First-principles data

clean TiN (100) facet, bis(ethylcyclopentadienyl)ruthenium adsorbed on a full inhibitor layer of diethyl disulfide (bound by Et2S2 → 2 C2H5S*; 2.8 per nm²), less one molecule per cell,, 1.78 nm² cell; r²SCAN+rVV10; minimum molecule–inhibitor H–H distance 2.11 angstrom; vertical distance of the precursor's Ru above the undisturbed layer's highest heavy atom 1.6 angstrom; Bader net charge of the adsorbate 0.00 e